With HSE06, we obtain for the La–H complex (La_Hf–Hᵢ) in HfO₂ in Pca2₁, No. 29 (charge -1, spin 1/2, about C1 symmetry, nucleus: O with 4 Hf at 2.13 to 2.23 Å and 1 H at 2.30 Å, 2.3 Å from the atom with the most spin) (remark: this charge is never the stable one; the electron may be partly the host's own) a ¹⁷O A-tensor eigenvalue of smallest magnitude of -8.75 MHz, a ¹⁷O A-tensor eigenvalue of intermediate magnitude of -8.84 MHz, a largest-magnitude principal value of the ¹⁷O hyperfine tensor of -27.1 MHz and a core-polarisation term of the isotropic ¹⁷O HFCC of 4.68 MHz.